Formula  Space group  Case  Theory  Remark  Result
AgCu₃O₂  Cmce  +2% biaxial strain in the (001) plane  r²SCAN  -  longest O–neighbour distance in the first coordination sphere 1.828 angstrom; εzz (z normal to the (001) plane) -3.890 %
O₂Sn  C2  +2% biaxial strain in the (001) plane  PBEsol  -  longest O–neighbour distance in the first coordination sphere 1.968 angstrom; εzz (z normal to the (001) plane) -2.172 %
Hf2TiVO8  C2/m  -1.6% biaxial strain in the (001) plane  PBEsol  -  longest O–neighbour distance in the first coordination sphere 2.076 angstrom; εzz (z normal to the (001) plane) 2.061 %
Y2TaNbO8  C222  at 1.5 GPa  PBE  -  longest O–neighbour distance in the first coordination sphere 2.157 angstrom; relative volume change -0.949 %
Nb₂O₅  P2/m  -2% uniaxial strain along [010]  r²SCAN  -  longest O–neighbour distance in the first coordination sphere 2.220 angstrom; ⟨ε⊥⟩ 0.455 %
high-temperature clinoenstatite (MgO₃Si)  C2/c  -0.5% biaxial strain in the (010) plane  PBE  -  longest O–neighbour distance in the first coordination sphere 1.693 angstrom; εzz (z normal to the (010) plane) 0.375 %
orthorhombic BaO₃Ti  -  -0.75% uniaxial strain along [001]  PBEsol  -  longest O–neighbour distance in the first coordination sphere 1.992 angstrom; ⟨ε⊥⟩ 0.102 %
NbO₄W  Cmmm  +1.5% biaxial strain in the (001) plane  PBEsol  -  longest O–neighbour distance in the first coordination sphere 2.082 angstrom; εzz (z normal to the (001) plane) -1.064 %
NbO2  Pbca  -2% biaxial strain in the (001) plane  PBE  -  longest O–neighbour distance in the first coordination sphere 2.193 angstrom; εzz (z normal to the (001) plane) 1.802 %
GeO₆Si₂  C2  +0.5% uniaxial strain along [010]  PBE  -  longest O–neighbour distance in the first coordination sphere 1.754 angstrom; ⟨ε⊥⟩ -0.062 %
WCrO6  P21/m  +2% biaxial strain in the (001) plane  rev-vdW-DF2  -  longest O–neighbour distance in the first coordination sphere 2.032 angstrom; εzz (z normal to the (001) plane) -2.809 %
HfO₉Pb₃Ti₂  Cmmm  -  r²SCAN  -  longest O–neighbour distance in the first coordination sphere 2.083 angstrom
CuO  Cmce  -2.4% biaxial strain in the (001) plane  r2SCAN+rVV10  -  longest O–neighbour distance in the first coordination sphere 2.004 angstrom
O₄SiTe  Cmmm  -  PBE  -  longest O–neighbour distance in the first coordination sphere 1.885 angstrom
ordered Hf₀.₇₅Zr₀.₂₅O₂  Pmm2  +0.8% biaxial strain in the (100) plane  PBEsol  -  longest O–neighbour distance in the first coordination sphere 2.078 angstrom; εzz (z normal to the (100) plane) -0.621 %
O₈Ru₃Ti  C2/m  -2% uniaxial strain along [001]  r²SCAN  -  longest O–neighbour distance in the first coordination sphere 2.009 angstrom; ⟨ε⊥⟩ 0.816 %
CuIn2Al3O8  Cm  -0.5% biaxial strain in the (001) plane  LDA  -  longest O–neighbour distance in the first coordination sphere 2.101 angstrom; εzz (z normal to the (001) plane) 0.547 %
MgZnCd2O4  Cmc21  -3.6% biaxial strain in the (010) plane  r²SCAN  -  longest O–neighbour distance in the first coordination sphere 2.239 angstrom; εzz (z normal to the (010) plane) 4.392 %
FeNa₃O₄  Pmn2₁  -  LDA  -  longest O–neighbour distance in the first coordination sphere 1.735 angstrom
N₂OSi₂  Cmc2₁  -1% uniaxial strain along [001]  PBEsol  -  longest O–neighbour distance in the first coordination sphere 1.634 angstrom; ⟨ε⊥⟩ 0.122 %
InSc3O6  Pm  at 4 GPa  r²SCAN  -  longest O–neighbour distance in the first coordination sphere 2.284 angstrom; relative volume change -2.280 %
ordered Cd₀.₅Zn₀.₅WO₄  P2  -3% biaxial strain in the (001) plane  PBEsol  -  longest O–neighbour distance in the first coordination sphere 2.402 angstrom; εzz (z normal to the (001) plane) 2.726 %
ordered Cd₀.₅Zn₀.₅O  Pmc2₁  +3% uniaxial strain along [001]  PBE  -  longest O–neighbour distance in the first coordination sphere 2.247 angstrom; ⟨ε⊥⟩ -1.033 %
ordered Sn₀.₂₅Ge₀.₂₅Si₀.₅O₂  Imm2  at 10 GPa  PBEsol  -  longest O–neighbour distance in the first coordination sphere 1.996 angstrom; relative volume change -3.783 %
I₂O₆Zn  P2₁  +1.5% biaxial strain in the (001) plane  r²SCAN  -  longest O–neighbour distance in the first coordination sphere 2.086 angstrom; εzz (z normal to the (001) plane) -1.089 %
AlGaO₃  Cm  +0.75% biaxial strain in the (001) plane  PBEsol  -  longest O–neighbour distance in the first coordination sphere 2.056 angstrom; εzz (z normal to the (001) plane) -0.435 %
COW₂  Cc  at 6 GPa  PBE  -  longest O–neighbour distance in the first coordination sphere 2.370 angstrom; relative volume change -2.151 %
Fe₃Ni₃O₈  Imm2  -0.8% uniaxial strain along [001]  PBEsol  doubtful  longest O–neighbour distance in the first coordination sphere 1.980 angstrom; ⟨ε⊥⟩ 0.322 %
KCrO2  C2/m  -2% biaxial strain in the (100) plane  PBEsol  -  longest O–neighbour distance in the first coordination sphere 2.021 angstrom; εzz (z normal to the (100) plane) 1.709 %
gamma-O₃W  -  -1.6% uniaxial strain along [100]  PBE  -  longest O–neighbour distance in the first coordination sphere 2.014 angstrom; ⟨ε⊥⟩ 0.447 %
Hf2SnSiO8  P-1  +0.5% biaxial strain in the (010) plane  PBEsol  -  longest O–neighbour distance in the first coordination sphere 2.119 angstrom; εzz (z normal to the (010) plane) -0.386 %
ordered Ge₀.₂₅Si₀.₇₅O₂  Cmmm  +1.6% biaxial strain in the (001) plane  PBEsol  -  longest O–neighbour distance in the first coordination sphere 1.935 angstrom; εzz (z normal to the (001) plane) -0.820 %